compound  space group  system  method  remark  result
Hf6MnSn2  P-62m  neutral Hf vacancy (13-fold site), 27-atom cell  r2SCAN meta-GGA  doubtful: the average over energy may be far from the value at the Fermi level itself, and can even change the other way  near-Fermi-level density of states (DOS, window half-width ≈ 0.4 eV) 0.792 states/eV per atom
HfTa2MoC4  C2/m  (010) surface, 7.9 Å film  HSE06 hybrid DFT  doubtful: it includes the strain energy of another functional's geometry  surface energy 3.43 J m-2
Be4B  P4/nmm  (100) surface, 10.0 Å film  BEEF-vdW  -  near-Fermi-level density of states (DOS, window half-width ≈ 0.2 eV) 0.122 states/eV per atom
LaScGa2  Fm-3m  neutral Ga vacancy, 32-atom cell, from the pure elements  r2SCAN+D3(BJ)+SOC  doubtful: it includes the strain energy of another functional's geometry  defect formation enthalpy ΔH_f 1.53 eV
L12 Au3Cu  -  Cr_Au, 8.33% Cr  mBEEF  -  near-Fermi-level density of states (DOS, window half-width ≈ 0.4 eV) 0.279 states/eV per atom; spin polarization ratio near the Fermi energy 4.16 %; total spin magnetic moment of the cell 4.343 μB; largest local magnetic moment (spin contribution) 3.837 μB
B2 La5 N4 O2  P-1  S_O, 1 in 4  r2SCAN+D3(BJ)  -  ΔE_sub 1.99 eV
Pt1 S4 Se2 Ta2  C2/m  nanosheet, 1 layer  rVV10  -  E_form -0.76 eV per atom
Mo2 S5 Te1 W1  Cm  nanosheet, 2 layers  HSE06+D3(BJ)  doubtful  CBM depth below vacuum 3.57 eV
AgTaO3  P4/mbm  -  DFT-LDA  doubtful: it includes the strain energy of another functional's geometry  E_form -2.27 eV per atom
Al1 In5  Fmmm  Ge_Al, 1 in 4  r2SCAN+SOC  -  near-Fermi-level density of states (DOS, window half-width ≈ 0.4 eV) 0.417 states/eV per atom
Ba1 Bi1 Hg1 Rb1  F-43m  (1 1 0) facet, 5.9 Å film  HSE06 hybrid DFT  -  E_vac − E_VBM 3.03 eV
Ag1 Cu1 In1 Mg1  F-43m  (1 1 0) facet, 6.9 Å film  r2SCAN meta-GGA  doubtful: the cells may differ in a second way, such as a distortion that only some of them made, so their differences needn't come from the stated change  surface energy 0.83 J m-2
TiSnPt2S8  P2/m  neutral Sn-on-S antisite (site 4 of 4), 24-atom cell, from the pure elements  PET-OMat-S (machine-learned potential)  doubtful: it includes the strain energy of another functional's geometry  defect formation enthalpy ΔH_f 0.78 eV
Hf3 Se8 Ti1  R-3m  Se_i^0, 24-atom cell, from the pure elements  SOGGA  doubtful: it includes the strain energy of another functional's geometry  defect formation enthalpy ΔH_f 0.91 eV
Al3 In1 Mo2 Sc1  Fmm2  -  DFT (PBEsol)  -  E_form -0.25 eV per atom
Ir8Co  I4/mmm  -  r2SCAN meta-GGA  -  lowest zone-centre optic mode frequency (negative when imaginary) 115.3 cm^-1